DD-PBE0 on HSE06 geometries gives a vacancy of Ga next to a vacancy of N in wurtzite GaN in P63mc (charge +3, spin 3/2, about Cs symmetry, nucleus: Ga with 4 N at 1.93 to 1.94 Å, 1.94 Å from the atom with the most spin, mean of 2 alike, the lower in isotropic coupling's size of 2 such) (remark: a state with opposed spins is lower; the ground state is unsure; the sign means little, as η is near 1) an e²qQ/h for ⁶⁹Ga of -8.93 MHz.